Simulation summary

r²SCAN run on glassy InGaZnO₄, Ga atom (bonded to 4 O; 2.89 Å from the defect) at interstitial H (charge -1; as a hydroxyl; nearest metals Ga at 2.4 Å, Ga at 2.5 Å, Zn at 2.8 Å, Ga at 2.9 Å and Ga at 3.1 Å) (remark: such values missed their lab check; a learned potential made the glass; metals trap two of the electrons, and in HSE06 such forms are almost never as stable as charge +1) finished: ⁷¹Ga quadrupolar coupling constant C_Q = 15.4 MHz, quadrupolar asymmetry = 0.64